{"formula": "gaseous RhBr2⁺", "case": "triplet, cation of: rhodium dibromide", "xc": "B2GP-PLYP-D3(BJ)//ωB97X-D3(BJ)", "remark": "the singlet is spin-contaminated, so the true gap is probably about twice this; a ground state's spin is unsure; spin-contaminated", "ΔE_elec(singlet − triplet) [eV]": -0.17}
{"formula": "Rh self-diffusion along the Σ5 (001) twist grain boundary in fcc Rh", "xc": "r2SCAN", "remark": "this method missed its lab check", "diffusion activation energy along [310], including any defect formation [eV]": 1.65, "diffusion activation energy along [1̄30], including any defect formation [eV]": 1.66}
{"formula": "cubic perovskite SrTiO₃", "case": "Sb dopant on a Sr site", "xc": "r2SCAN", "Bader charge on Sb for defect charge state q = +3 [e]": 2.93, "Bader charge on Sb for defect charge state q = +1 [e]": 1.98}
{"formula": "gas-phase dissociation i-C3F7CN⁺ (much stretched) → (CF3)2CCN⁺ + F", "case": "parent molecule: heptafluoroisobutyronitrile", "xc": "ωB97M-V//ωB97X-D3(BJ)", "remark": "not checked against measurements; DFT may falsely share the charge between the ion's pieces", "dissociation energy (T = 0 K) [eV]": 2.76}
{"formula": "methylated amorphous SiO2 (a model of SiOCH), with 2.8 Si-CH3 and 1.4 OH per nm²", "case": "tricarbonyl(trimethylenemethane)ruthenium adsorbed on a full inhibitor layer of butyltrihydroxysilane (bound by Si(nBu)(OH)3 → SiC4H11O3* + H*; 2.8 per nm²), less one molecule per cell,, 1.45 nm² cell", "xc": "optB88-vdW//r2SCAN+rVV10", "remark": "not checked against measurements; one patch of a glass that a learned potential made; the slab may have a lower form", "molecular ΔE_ads (negative for binding) [eV]": -1.00}
{"formula": "the gas-phase dissociative electron attachment e⁻ + Ru(EtCp)2 → Ru(EtCp) + EtCp⁻", "xc": "ωB97M-V//ωB97X-D3(BJ)", "remark": "not checked against measurements", "thermochemical threshold E_th(0 K) [eV]": 4.25}
{"formula": "gas-phase dissociation Ir(acac)⁻ → Ir⁻ + acac", "case": "acac: acetylacetonato", "xc": "ωB97M-V//ωB97X-D3(BJ)", "remark": "not checked against measurements; a ground state's spin is unsure", "dissociation energy (T = 0 K) [eV]": 2.42}
{"formula": "a-HfO₂ (6.7 OH/nm²)", "case": "reaction O-H* + MoO2Cl2 → O-MoOCl2(OH)*, surface cell area 1.19 nm²", "xc": "rev-vdW-DF2//r2SCAN+rVV10", "remark": "not checked against measurements; one patch of a glass that a learned potential made", "energy of the adsorbed products relative to the separated reactants [eV]": -1.26}
{"formula": "monoclinic InGaZnO₄", "sg": "P2/m", "case": "Zn-W pair (Zn_Ga–W_In), cation-ordered structure, lowest-energy configuration for each charge state", "xc": "r2SCAN", "remark": "not checked against measurements", "trace of the relaxation volume tensor for q = +2, E_F at the VBM [Å^3]": 8.5, "charge-state +2 relaxation volume, Fermi level pinned to the conduction band edge [Å^3]": 14.8, "change in formation energy per unit tensile biaxial strain in the (001) plane for charge state +2 with the Fermi level at the valence band maximum [meV/%]": 146, "strain derivative of the defect formation energy under uniaxial tension along [100], charge state +2, Fermi level at the VBM [meV/%]": -3}
{"formula": "Si(100)-(2×1), with one OH and one H on each dimer, and every OH on the same side of the row", "case": "reaction Mo(CO)6 → Mo(CO)5* + CO, 1.18 nm² cell, gas at 10 Pa", "xc": "transition-state theory on rev-vdW-DF2//r2SCAN+rVV10", "remark": "this method missed its lab check on sticking probabilities", "log10 of the net turnover frequency in s⁻¹ at 150 °C, neglecting competing reactions": -11.6, "log10 of the net turnover frequency in s⁻¹ at 250 °C, neglecting competing reactions": -9.4, "log10 of the net turnover frequency in s⁻¹ at 350 °C, neglecting competing reactions": -7.9, "log10 of the net turnover frequency in s⁻¹ at 450 °C, neglecting competing reactions": -6.8}
{"formula": "MoF₄ on the (110) surface of molybdenum", "xc": "optB88-vdW//rev-vdW-DF2", "remark": "the same calculation in rev-vdW-DF2 missed its lab check", "surface binding energy of the adsorbate, E_b (negative if bound) [eV]": -4.35, "E_f [reference phases: Mo(s), HF(g), H₂(g)] [eV]": -4.37}
{"formula": "gas-phase dissociative ionization e⁻ + C6H5F → C6H4F (SMILES Fc1[c]cccc1) + H⁺ + 2 e⁻", "case": "parent molecule: fluorobenzene", "xc": "B2GP-PLYP-D3(BJ)//ωB97X-D3(BJ)", "remark": "this method's mean absolute error is over its lab check's limit", "thermochemical threshold E_th(0 K) [eV]": 18.47}